{"compound": "hexagonal GaOSc₃", "space_group": "P6₃/mmc", "system": "neutral Ga vacancy, 30-atom supercell, elemental reference states", "method": "r2SCAN+rVV10", "defect formation energy [eV]": 4.4}